Calculated properties

* interstitial hydrogen close to the interface of amorphous Al$_2$O$_3$ with the (001) face of In$_2$O$_3$ in the bixbyite structure, 0.9 Å into the bixbyite In2O3 from interface 1, bonded to 1 O at charge +1, bonded to 1 Al + 1 In at charge -1: HSE (remark: one site in one model; a metastable level; this method missed its lab check; includes rebonding) vertical level above valence band of bixbyite In2O3 (charge 0 to -1) 3.33 eV, relaxation energy after the vertical transition (charge 0 to -1) 1.47 eV, vertical level above valence band of bixbyite In2O3 (charge -1 to 0) 0.53 eV, relaxation energy after the vertical transition (charge -1 to 0) 1.34 eV, mass-weighted displacement ΔQ between the charge states (0/-1) 6.8 amu^½ Å